formula; space group; system; theory; volume [Å^3/atom]
orthorhombic SnSi5Ge6; Pmm2; -0.75% uniaxial strain along [010]; DFT (LDA); 21.5
MgB2TiO6; R-3; -; DFT-PBE; 9.4